Calculated properties

Mg2Si(110) slab (space group Fm-3m, no. 225), slab thickness = 6.7 Å by DFT (r2SCAN) → surface energy 0.98 J m-2
MgAg(10-10) slab (space group R-3m, no. 166), slab thickness = 4.3 Å by DFT (LDA) → surface energy 0.99 J m-2